Simulation summary

1. AlAuO6W (Pc): r2SCAN meta-GGA ρ_calc 8.49 g/cm³, energy relative to the most stable decomposition products 119 meV per atom, cohesive energy 5.43 eV atom⁻¹
2. Be4LiN3 (P21): r2SCAN, harmonic r2SCAN-calculated lowest optical vibrational frequency at Γ (minus sign for imaginary modes) 163 cm⁻¹, r2SCAN maximum zone-center phonon frequency without the nonanalytic correction 1043 cm⁻¹, lowest phonon frequency at cell-doubling wave vectors from r2SCAN (negative values denote imaginary modes) 88 cm⁻¹, most negative vibrational frequency with the r2SCAN meta-GGA (0 if all frequencies are real) 0 cm⁻¹, highest lattice vibrational frequency from the r2SCAN meta-GGA 1136 cm⁻¹, r²SCAN mean phonon frequency 596 cm⁻¹
3. S3ScSi (R-3): r2SCAN+rVV10 computed VBM–CBM gap 1.4 eV
4. Cu5TeS4 (P-3m1): r2SCAN+rVV10 formation energy -0.2 eV atom⁻¹